Simulation summary

When Ga4AlNAs4 [I-4m2] is calculated with r2SCAN+D3(BJ), the computed smallest direct gap is 0.652 eV.
We ran DFT (PBE) on h-BN [P63/mmc] (+1.12% shear strain between [11-20] and [1-100]) and found that its mean electron effective mass is 0.52 electron masses.
When PtNiRuSi6 [Imm2] is calculated with DFT (PBEsol), the formation energy is -0.48 eV per atom.
We ran DFT (PBE) on YTaAg3Ga3 [P-4m2] (remark: doubtful: it includes the strain energy of another functional's geometry) and found that its formation energy is -0.10 eV per atom.